Calculations on the B_Ga–Sc_Ga center in GaN (charge +1, Cs symmetry, atom: the defect's B, with 3 N as neighbours) with r²SCAN yield a largest principal self-force constant with all other atoms frozen of 30.3 eV/Å², an intermediate principal value of the onsite force-constant tensor Φii (all other atoms clamped) of 26.9 eV/Å² and a minimum principal value of the onsite force-constant tensor Φii (all other atoms clamped) of 16.2 eV/Å². With HISS, we obtain for Nb_Ga in GaAs (overall spin moment 1 μB when the defect charge is +1, 2 μB when it is 0) (remark: such values missed their lab check) an emission FWHM at 0 K for electron capture in charge state +1 of 0.13 eV.